Simulation summary

Ta$_2$O$_5$ [No. 55], -3% biaxial strain in the (001) plane; PBE0; computed E$_{gap}$: 5.22 eV; vs expt.: unstrained Ta2O5 (phase not stated): band gap = 4.1 eV (approximate value)
HfZr3O8 [I-42m]; DFT (PBEsol); average volume per atom: 11.0 A^3/atom
CaBaF$_2$Cl$_2$ [No. 166], at 4 GPa; DFT-LDA; electron band mass: 0.83 mₑ
CuAl3 [P4/mmm]; revTPSS; N(E) within ~0.2 eV of E$_F$: 0.296 states/eV per atom; Fermi velocity averaged over the Fermi surface: 11.03 10⁵ m/s
pyrochlore Cd$_2$Sb$_2$O$_7$, +3% uniaxial strain along [001], other dimensions held; PET-OMAD-S (machine-learned potential); ΔE vs. the undeformed cell: 8.438 meV/atom; applied uniaxial stress (σ > 0 for tension): 7.179 GPa
Mg2PBr [R3m]; PBE+D3(BJ); average volume per atom: 26.5 A^3/atom
AlTi$_2$C MAX phase; DFT (PBE); a-axis lattice constant: 3.066 angstrom; cell length c: 13.74 angstrom; crystal density: 3.999 g cm⁻³; nearest-neighbor distance averaged over all atoms: 2.305 angstrom; shortest bond length from Al to its first coordination sphere: 2.894 angstrom; maximum first-shell bond length around aluminum: 3.066 angstrom; vs expt.: a = 3.04, c = 13.6 Å (MAX phase), density = 4.1 g/cm³ (211 MAX phase)
wurtzite InP [No. 186]; Vashishta (force field); transverse acoustic velocity v$_T$ in polycrystalline form: 2.609 km s⁻¹; θ$_D$ from elastic constants: 293.3 K; vs expt.: InP (F-43m): transverse speed of sound = 3.1 km/s; InP (zincblende, F-43m): Debye temperature = 321 K (300 K)